DFT results

Compound; Symmetry; System; Method; Isomer shift against Ru metal (Ru) [mm/s]; Quadrupole coupling (Ru) [mm/s]; Field gradient Vzz (Ru) [×10²¹ V/m²]; Field gradient's asymmetry (Ru)
TiRuIr2; P4/mmm; 99Ru Mössbauer spectrum; r2SCAN; -0.08; 0.08; 1.09; 0.00
Ta3Nb4Ru; P4/mmm; 99Ru Mössbauer spectroscopy; r2SCAN; -0.02; -0.54; -7.01; 0.00